r2SCAN meta-GGA predicts that bulk ZnO (P63mc) in which lanthanum occupies 6.25% of the zinc positions (impurity density 2.6×10²¹ cm⁻³) (periodic dopants in the neutral charge state, lattice vectors of the r2SCAN-relaxed undoped host, spin-orbit effects omitted) (remark: not checked against measurements) has a M_rms·V_cell for dopant scattering of electrons (q = 0.60 Å⁻¹, states 1.05 eV from Ec) of 53 eV Å³.